DFT results

| formula | space group | case | functional | remark | result |
|---|---|---|---|---|---|
| tetragonal W2IrRu | P4/mmm | - | HSE06 | - | bulk modulus 358 GPa |
| Ti2GaAl3 | R-3m | - | r2SCAN | - | density 4.368 g/cm³; mean distance to the nearest neighbour 2.685 Å; lattice constant a 5.120 Å; lattice constant c 12.38 Å; mean distance from the Ti site to its 16 nearest neighbours 3.022 Å |
| PdTe2Se3 | Pm | - | PBEsol | - | calculated band gap 0.0 eV |
| orthorhombic HfPdAuIn | Imm2 | - | r2SCAN | - | volume 18 Å³ per atom |
| double perovskite strontium aluminum tantalate | Fm-3m | +1.2% [001] uniaxial strain | LDA | - | energy relative to the unstrained cell 1.414 meV/atom; uniaxial stress, positive in tension 3.258 GPa |
| orthorhombic La3In2 | Immm | -1.2% (010) biaxial strain | r2SCAN | without LO-TO splitting | highest zone-center phonon 150 cm⁻¹ |
| orthorhombic BaGa2Te4 | Cccm | - | HSE06 | - | lattice constant a 6.787 Å; lattice constant b 12.15 Å; lattice constant c 12.21 Å; density 5.193 g/cm³; mean distance to the nearest neighbour 2.770 Å; mean distance from Te to its 2 nearest neighbours 2.642 Å |
| orthorhombic Cd3Se2Te | Imm2 | - | r2SCAN | - | density 5.585 g/cm³; mean distance to the nearest neighbour 2.685 Å; lattice constant a 4.443 Å; lattice constant b 13.32 Å; lattice constant c 6.258 Å; mean distance from the Cd site to its 4 nearest neighbours 2.719 Å |